At the rev-vdW-DF2 level, PtSiCSn (P3m1) (-0.75% biaxial strain in the (0001) plane) shows a strain normal to the (0001) plane of 0.392 %.
At the DFT (r2SCAN) level, AlBP2 (P3m1, trigonal) (biaxial ε∥ = +1%, (0001) plane) shows a strain normal to the (0001) plane of -0.279 %.
At the DFT-PBEsol level, Ge5Si (P3m1) (+1% biaxial strain in the (0001) plane) shows a strain normal to the (0001) plane of -0.397 %.
At the DFT (r2SCAN) level, Al2Ta7TiC6 (P3m1, trigonal) (biaxial ε∥ = -1%, (0001) plane) shows a strain normal to the (0001) plane of 0.719 %.
According to DFT-PBEsol, VLiF3 (R-3, rhombohedral) (biaxial ε∥ = -3%, (0001) plane) has a strain normal to the (0001) plane of 2.238 %.
According to DFT-PBEsol, TlBiSe2 (R-3m) (-1.2% biaxial strain in the (0001) plane) has a strain normal to the (0001) plane of 1.351 %.
According to DFT-PBEsol, Sn4Au2NiPd (P-3m1, trigonal) (biaxial ε∥ = -1.2%, (0001) plane) has a strain normal to the (0001) plane of 1.160 %.
According to PBE+D3(BJ), Mo2SSe2Te (P3m1, trigonal) (biaxial ε∥ = +0.5%, (0001) plane) has a strain normal to the (0001) plane of -0.182 %.
At the DFT-PBE level, HfZr2Nb2O10 (R-3m) (-1% biaxial strain in the (0001) plane) shows a strain normal to the (0001) plane of 1.385 %.
According to DFT-PBEsol, CuCo2 (P-3m1, trigonal) (biaxial ε∥ = +1.5%, (0001) plane) has a strain normal to the (0001) plane of -0.851 %.
According to DFT-PBE, Al5In2As5Sb2 (R3m, rhombohedral) (biaxial ε∥ = +2%, (0001) plane) has a strain normal to the (0001) plane of -0.981 %.
At the PBE+D3(BJ) level, WMoS3Te (P3m1) (-4.5% biaxial strain in the (0001) plane) shows a strain normal to the (0001) plane of 1.679 %.